Computed values

DFT (r2SCAN) run on RbMg(CO3)F in P-62m finished: formation energy = -2.45 eV per atom
r2SCAN+U run on MgNiSiO4 olivine, V_O⁰ defect, O-rich finished: formation energy = 5.91 eV
r2SCAN+U with 0 eV on V run on CaVO2(10-14) surface in R-3m, on: anion, u: V 0 finished: adsorption energy of H on an anion = 1.42 eV
DFT (r2SCAN) run on La2SnAs in R-3m finished: volume = 32.5 Å³ per atom
DFT (r2SCAN) run on CaIrIn2 in Cmcm finished: density = 8.57 g/cm³, cohesive energy = 4.06 eV/atom, states at Fermi level = 0.486 per eV per atom
the study of a defect (r2SCAN+rVV10, against HSE06's band edges) run on Cd2ZnTe3 in Cc, Cr_Zn defect finished: defect's formation energy in mid-gap, under the growth that favours it = 0.85 eV, defect's formation energy in mid-gap on its cheapest site, under the growth that favours it = 0.85 eV
the study of a defect (r2SCAN, against HSE06's band edges) run on BaMo3O10 in P21/c, Ta_Mo defect finished: defect's formation energy in mid-gap, under the growth that favours it = 2.07 eV
DFT (r2SCAN) run on YCo3Ga2 in P6/mmm finished: formation energy = -0.31 eV per atom
DFT (r2SCAN) run on CaPdIn4 in Cmcm finished: bulk modulus = 61 GPa
DFT (r2SCAN) run on Ti2S in Pnnm, He_i defect finished: binding energy of one added He atom = -2.50 eV, volume that one added He atom takes up = 6.7 Å³, change of the cell's net moment with one He atom added = 0.00 μB
RPBE run on YTh5 in Cmmm, (131) surface finished: adsorption energy of O by RPBE = -3.02 eV, adsorption energy of CO by RPBE = -2.12 eV, adsorption energy of O less that of CO by RPBE = -0.90 eV
DFT (r2SCAN) run on Ta3GaSi in Cmmm finished: elongation of the equilibrium shape = 1.01, flatness of the equilibrium shape = 1.01, mean surface energy of the equilibrium shape = 2.46 J/m², formation energy of a 5 nm particle = -0.212 eV per atom, sphericity of the equilibrium shape = 0.95